Computed values

Calculations on NaNbF6 (sodium hexafluoroniobate(V)) [R-3] with r2SCAN meta-GGA yield a volume of 17 Å³ per atom.